Crystal; Symmetry; Functional; Theoretical band-gap energy [eV]
BaGeRh; Pnma, #62; r2SCAN; 0.00